At the r2SCAN+rVV10 level, tetragonal (P42/nmc) ZrO2 with La on 6.25% of the cation sites, Ce on 3.12% of the cation sites and compensating vacancies on 1.56% of the O sites (stress-free, one quasi-random Zr29La2CeO63 cell) shows an effective coordination of O atoms of 3.4 and a mean bond length of oxygen atoms of 2.170 angstrom.